Computed values

When (cyclopentadienyl)tris(dimethylamido)hafnium adsorbed on a full inhibitor layer of acetic acid (bound by AcOH + NH2* → C2H3O2* + NH3; 4.3 per nm²), less one molecule per cell, on amorphous Si3N4 with 4.3 NH2 and 4.3 NH per nm² (1.16 nm² cell, gas at 10 Pa) is calculated with transition-state theory on ωB97M-V//r2SCAN+rVV10 (remark: not checked against measurements; one patch of a glass that a learned potential made; the slab has a lower form; with estimated vibrations), the log10 θ_mol,eq (fractional, non-reactive) at 250 °C is -5.5.
We ran transition-state theory on r2SCAN+rVV10 on H2 adsorbed on a full inhibitor layer of methanesulfonic acid (bound by MeSO3H → CH3SO3* + ½ H2; 5.7 per nm²) on bare Ru(0001) (1.57 nm² cell, gas at 10 Pa) (remark: this method missed its lab check on layers' densities and losses; the reference surface relaxed to a lower form) and found that its log10 θ_mol,eq (fractional, non-reactive) at 250 °C is -3.1.
We ran transition-state theory on rev-vdW-DF2//r2SCAN+rVV10 on trimethylindium adsorbed on a full inhibitor layer of (dimethylamino)trimethylsilane (bound by SiMe3(NMe2) + H* → SiC3H9* + C2H7N; 2.8 per nm²), less one molecule per cell, on amorphous SiO2 with 4.1 OH per nm² (1.45 nm² cell, gas at 10 Pa) (remark: not checked against measurements; one patch of a glass that a learned potential made; the slab has a lower form; with estimated vibrations) and found that its log10 θ_mol,eq (fractional, non-reactive) at 250 °C is -10.0.
When butyl(dimethylamino)dimethylsilane adsorbed on bare Cu(111) (1.48 nm² cell, gas at 10 Pa) is calculated with transition-state theory on r2SCAN+rVV10, the log10 θ_mol,eq (fractional, non-reactive) at 250 °C is -2.9.
We ran transition-state theory on optB88-vdW//r2SCAN+rVV10 on trichloro(cyclopentadienyl)hafnium adsorbed on a full inhibitor layer of acetic acid (bound by AcOH → C2H3O2* + ½ H2; 7.4 per nm²), less one molecule per cell, on clean (110) surface of tungsten (1.48 nm² periodic slab, gas held at 10 Pa) (remark: not checked against measurements; a better pose may have been missed; with estimated vibrations) and found that its log10 θ_mol,eq (fractional, non-reactive) at 250 °C is -9.6.
When bis(acetylacetonato)dioxomolybdenum adsorbed on clean (110) surface of molybdenum (1.54 nm² periodic slab, gas held at 10 Pa) is calculated with transition-state theory on optB88-vdW//r2SCAN+rVV10 (remark: not checked against measurements; the adsorbed molecule has a nearly broken bond), the log10 θ_mol,eq (fractional, non-reactive) at 250 °C is 0.0.
We ran transition-state theory on r2SCAN+rVV10 on pentakis(dimethylamido)tantalum adsorbed on amorphous HfO2 with 6.7 OH per nm² (1.19 nm² cell, gas at 10 Pa) (remark: not checked against measurements; a lower, reacted state exists; one patch of a glass that a learned potential made) and found that its log10 θ_mol,eq (fractional, non-reactive) at 250 °C is -3.8.
We ran transition-state theory on r2SCAN+rVV10 on Mo(CO)6 adsorbed on a full inhibitor layer of benzenethiol (bound by PhSH + OH* → C6H5S* + H2O; 2.7 per nm²) on amorphous Al2O3 with 7.2 OH per nm² (1.11 nm² cell, gas at 10 Pa) (remark: not checked against measurements; one patch of a glass that a learned potential made; the slab has a lower form; with estimated vibrations) and found that its log10 θ_mol,eq (fractional, non-reactive) at 250 °C is -5.0.
We ran transition-state theory on optB88-vdW//r2SCAN+rVV10 on MoF6 adsorbed on a full inhibitor layer of ethanol (bound by EtOH → C2H5O* + ½ H2; 6.7 per nm²) on clean (100) surface of TiN (1.78 nm² periodic slab, gas held at 10 Pa) (remark: not checked against measurements; each molecule is taken to wait as the bound ion; it binds more strongly between the inhibitors; its electronic state is in doubt; the adsorbed precursor is ionized, so this holds only at about one per cell; with estimated vibrations) and found that its log10 θ_mol,eq (fractional, non-reactive) at 400 °C is -1.0.
We ran transition-state theory on rev-vdW-DF2//r2SCAN+rVV10 on (cyclopentadienyl)tris(dimethylamido)hafnium adsorbed on H/Si(100)-(2×1) at one H per dimer atom (1.18 nm² periodic slab, gas held at 10 Pa) (remark: not checked against measurements) and found that its log10 θ_mol,eq (fractional, non-reactive) at 250 °C is -9.8.
We ran transition-state theory on ωB97M-V//r2SCAN+rVV10 on H2 adsorbed on hydroxylated monoclinic ZrO2(-111), with 4.5 bridging OH per nm², carrying the product of MoCl5 → MoCl4* + Cl* (1.33 nm² cell, gas at 10 Pa) (remark: not checked against measurements; the precursor's own reaction is doubtful; the reference surface relaxed to a lower form) and found that its log10 θ_mol,eq (fractional, non-reactive) at 250 °C is -7.8.
We ran transition-state theory on optB88-vdW//r2SCAN+rVV10 on bis(ethylcyclopentadienyl)ruthenium adsorbed on a full inhibitor layer of trimethoxy(propyl)silane (bound by Si(nPr)(OMe)3 + H* → SiC5H13O2* + CH4O; 2.0 per nm²), less one molecule per cell, on amorphous TiO2 film surface with an areal OH density of 4.1/nm² (1.46 nm² periodic slab, gas held at 10 Pa) (remark: not checked against measurements; one patch of a glass that a learned potential made; with estimated vibrations) and found that its log10 θ_mol,eq (fractional, non-reactive) at 250 °C is -3.7.